MgLi2Sb in #123; PET-OMAD-S (machine-learned potential); V/N: 19.3 Å³/atom